Calculated properties

Formula	Space group	Case	Method	Electron affinity χ [eV]
ilmenite-type zinc metagermanate(11-20) slab	-	5.0 Å film	PBE	5.14
CuInSeS	Cc	(010) surface, 11.9 Å film	PBEsol	4.52